Simulation summary

*CH3C(CH2)NH2 → *CH2C(CH2)NH2 + *H on NiSi2(111) (Si-terminated) by harmonic transition-state theory on r²SCAN+rVV10//rev-vdW-DF2 (remark: the same calculation in rev-vdW-DF2 missed its lab check on barriers) → log10 of the forward rate constant in s⁻¹ (200 °C) 7.6, log10 of the forward rate constant in s⁻¹ (300 °C) 8.4, log10 of the forward rate constant in s⁻¹ (400 °C) 9.0, log10 of the backward rate constant in s⁻¹ (300 °C, per site at unit coverages) 5.4, log10 of the reaction probability per collision from the gas (300 °C) 0.0